{"formula": "Sr2MgWSe6", "sg": "I4/m", "xc": "DFT-r2SCAN", "remark": "doubtful: it includes the strain energy of another functional's geometry", "formation energy [eV/atom]": -1.17}
{"formula": "ScIn3Ga2N6 (scandium indium gallium nitride)", "sg": "#8", "xc": "DFT (LDA)", "remark": "doubtful: it includes the strain energy of another functional's geometry", "formation energy [eV/atom]": -0.66}
{"formula": "ordered Zr0.5Ti0.5O2", "sg": "#115", "xc": "MACE-MPA-0 (machine-learned potential)", "atomic volume [Å³/atom]": 11.1}
{"formula": "cubic barium silicide", "sg": "#213", "observed": "a = 6.715 Å (SrSi2 type); BaSi2 (orthorhombic BaSi2 type, Pnma): density = 3.68 g/cm³", "xc": "DFT-PBEsol", "calculated density [g cm⁻³]": 4.342, "mean nearest-neighbour (NN) spacing [Å]": 2.735, "lattice constant a [Å]": 6.664, "average of the 8 shortest interatomic distances from the Ba site [Å]": 3.359}
{"formula": "SiGe5N8", "sg": "Pm", "case": "+2.25% shear strain between [010] and [001]", "xc": "optB86b-vdW", "remark": "doubtful", "hole effective mass m_h* harmonically averaged over directions [m_0]": 7.274}
{"formula": "Ce3HfO8 (cerium hafnium oxide)", "sg": "#123", "case": "external pressure of 1.5 GPa", "xc": "DFT-PBE", "remark": "doubtful", "hole effective mass m_h* harmonically averaged over directions [m_0]": 1.503}
{"formula": "intermetallic Fe4PtNi3", "sg": "#12", "case": "+1.5% biaxial strain parallel to (001)", "xc": "DFT-PBE", "d_max from Fe to its first coordination shell [Å]": 2.641, "relative change in the (001) interplanar spacing [%]": -1.606}
{"formula": "Hf2O7Sb2", "sg": "#227", "xc": "DFT-PBEsol", "atomic volume [Å³/atom]": 13.3}